Simulation summary

At the r2SCAN with half a core hole level, an O atom (neighbours Zn at 1.95 Å (which has 4 O), In at 2.05 Å (5 O), In at 2.07 Å (5 O)) in low-density a-InGaZnO4 model with ρ = 5.24 g·cm⁻³ (defect-free, quenched sample 1, 1 eV broadening, energy scale calibrated to ZnO's measured peak) (remark: not checked against measurements; a learned potential made the glass) shows a maximum cross-section σ_max of the 1st of 4 O K-edge absorption peaks of 0.95 Mb, a σ_peak (O K-edge, 2nd of 4 peaks) of 0.80 Mb, a σ_abs at the 3rd of 4 O K-edge peaks of 0.80 Mb and an oxygen K-edge X-ray absorption cross section at peak 4 of 4 of 0.86 Mb.